According to HSE06, N on C's site near the interface of nitrided SiO2 on the polar faces of 4H-SiC (3.8 Å inside 4H-SiC at interface 1 with nitrided SiO2 (Si face, (0001))) (remark: one site in one model; a metastable level; this method missed its lab check) has a thermodynamic charge-state transition energy (0/-1) measured from the valence band top of 4H-SiC of 3.11 eV.
At the TASK level, a near-interface C dangling bond (three C–Si back bonds) in Al2O3/4H-SiC(0001) after Cl addition (at a depth of 1.1 Å in 4H-SiC, measured from interface 2 between its C face (000-1) and Al2O3) (remark: one site in one model; a lower structure may be missing; the passivant doesn't stay bonded at the defect; the defect moves or rebonds away from this site; its depth differs with its charge; the same calculation in HSE06 missed its lab check) shows a thermodynamic charge-state transition energy (-1/-2) measured from the valence band top of 4H-SiC of 1.16 eV.